Calculated properties

| Compound | Symmetry | Functional | Real part of the dielectric constant at a wavelength of 633 nm | Imaginary permittivity ε″ at 633 nm |
|---|---|---|---|---|
| Ir4Ga3Al | P4/mmm | r2SCAN | 2.4 | 17 |
| Ta2Rh3Pd3 | No. 47 | r2SCAN | 19 | 44 |